First-principles data

a 4-layer stack of MoS2 in AbA CaC AcA CbC stacking, sites lettered from the bottom, anions in capitals; LDA (remark: not checked against measurements); valence band maximum relative to the vacuum above: -5.518 eV; conduction band minimum relative to the vacuum above: -4.662 eV
gaseous IrCl(NH2)⁻, triplet, anion of: amidochloroiridium; ωB97X-D3(BJ); Ir-Cl distance: 2.328 Å; Ir-N distance: 1.943 Å; Cl-Ir-N angle: 180 degrees
Ir(EtCp)(CO)2 adsorbed on Ir(111); detailed balance with unit sticking on RPBE//rev-vdW-DF2 (remark: the same calculation in rev-vdW-DF2 missed its lab check on binding energies); log10 of the desorption rate constant in s⁻¹ (200 °C): 7.8; log10 of the desorption rate constant in s⁻¹ (300 °C): 9.8; log10 of the desorption rate constant in s⁻¹ (400 °C): 11.2
gaseous ReCl6; PBE0-D3(BJ) (remark: spin-orbit coupling is treated only roughly); Re-Cl distance (centre to ligand): 2.269 Å; intrinsic atomic orbital charge on the central Re: 1.32 e; Bader charge on the central Re: 2.24 e